DFT results

In₂Ga₃P₂As₃ (Cm) by PET-OMat-S (machine-learned potential) => energy of formation -0.30 eV per atom
HfPt₃Se₄Te₄ (P3m1) by r2SCAN meta-GGA (remark: doubtful: it includes the strain energy of another functional's geometry) => energy of formation -0.57 eV per atom